Calculated properties

Calculations on MgPtO3 (space group R-3) with r2SCAN meta-GGA yield a magnetic moment per atom of 0.00 μ_B/atom.

Calculations on Rh2TaGa (space group Fm-3m) with r2SCAN meta-GGA (remark: the magnetic order is undecided) yield a magnetic moment per atom of 0.14 μ_B/atom.

Calculations on Al6Ge5 (space group R-3c) with r²SCANh yield a magnetic moment per atom of 0.00 μ_B/atom.

Calculations on Cd7BeIn16Br32 (space group C2/m) with HSEsol yield a magnetic moment per atom of 0.00 μ_B/atom.

Calculations on HfTa63N64 (space group Fm-3m) with r2SCAN meta-GGA yield a magnetic moment per atom of 0.00 μ_B/atom.

With r2SCAN meta-GGA, we obtain for η-Ti3Cu3O a magnetic moment per atom of 0.20 μ_B/atom.

Calculations on Ag7Sn3 (space group C2/m) with r²SCAN+rVV10 yield a magnetic moment per atom of 0.00 μ_B/atom.

With r²SCAN+rVV10, we obtain for Mg2Ga2Se5 (space group P-3m1) a magnetic moment per atom of 0.00 μ_B/atom.

With r2SCAN meta-GGA, we obtain for chalcopyrite CdGeP2 (space group I-42d) a magnetic moment per atom of 0.00 μ_B/atom.

With r²SCAN+rVV10, we obtain for NdPS (space group Pnma) (remark: 4f moments left out) a magnetic moment per atom of 0.00 μ_B/atom.

Calculations on calcite-type ScBO3 (space group R-3c) with HSE06 hybrid DFT yield a magnetic moment per atom of 0.00 μ_B/atom.

Calculations on TeOF2 (space group P21) with r²SCAN+rVV10 yield a magnetic moment per atom of 0.00 μ_B/atom.

Calculations on La3Pt5 (space group P-62m) with r2SCAN meta-GGA yield a magnetic moment per atom of 0.00 μ_B/atom.

With r²SCAN+rVV10, we obtain for body-centered cubic elemental tantalum a magnetic moment per atom of 0.00 μ_B/atom.

With r²SCAN+rVV10, we obtain for spinel Er2CdS4 (remark: 4f moments left out) a magnetic moment per atom of 0.00 μ_B/atom.

Calculations on La3CdO (space group Imma) with r²SCAN+rVV10 yield a magnetic moment per atom of 0.00 μ_B/atom.

Calculations on Co2ZnB (space group C2/m) with DFT (PBEsol) yield a magnetic moment per atom of 0.00 μ_B/atom.

Calculations on MgTiN2 (space group R-3m) with r²SCAN+rVV10 yield a magnetic moment per atom of 0.00 μ_B/atom.

With HSE06+D3, we obtain for chalcopyrite copper thiogallate a magnetic moment per atom of 0.00 μ_B/atom.

With r2SCAN meta-GGA, we obtain for Ca8Mg8(NO4)(AsO4)7F8 (space group C2) a magnetic moment per atom of 0.00 μ_B/atom.

Calculations on Ni7O8 (space group Fm-3m) with r²SCAN+U yield a magnetic moment per atom of 0.00 μ_B/atom.

Calculations on Cd3O2S (space group Cc) with r²SCAN+rVV10 yield a magnetic moment per atom of 0.00 μ_B/atom.

With r2SCAN meta-GGA, we obtain for D8m pentavanadium trisilicide a magnetic moment per atom of 0.00 μ_B/atom.

Calculations on CaCd11Zn4S16 (space group I-42m) with r²SCANh yield a magnetic moment per atom of 0.00 μ_B/atom.

Calculations on Si2(CN2)N2 (space group Aea2) with HSE06 hybrid DFT yield a magnetic moment per atom of 0.00 μ_B/atom.

Calculations on NiFeV4O12 (space group C2/m) with r2SCAN meta-GGA yield a magnetic moment per atom of 0.00 μ_B/atom.

With r2SCAN meta-GGA, we obtain for In2GeS4 (space group C2/m) a magnetic moment per atom of 0.00 μ_B/atom.

Calculations on LiZn2AlSe4 (space group I-42m) with HSE06 hybrid DFT yield a magnetic moment per atom of 0.00 μ_B/atom.

With r²SCAN+rVV10, we obtain for YAgS2 (space group R3m) a magnetic moment per atom of 0.00 μ_B/atom.

Calculations on Nb3Rh7 (space group Cmmm) with r²SCAN+rVV10 yield a magnetic moment per atom of 0.00 μ_B/atom.

With r2SCAN meta-GGA, we obtain for TcAlGe (space group I4mm) a magnetic moment per atom of 0.00 μ_B/atom.

Calculations on Mg2CdS3 (space group C2/m) with r²SCAN+rVV10 yield a magnetic moment per atom of 0.00 μ_B/atom.